Simulation summary

Compound, Symmetry, Functional, Result
La2Mo2O7, "Pnnm, #58", r²SCAN+U, bulk modulus 136 GPa
Tl3OCl, P63/mmc, r²SCAN+rVV10, total magnetic moment per atom 0.00 μB/atom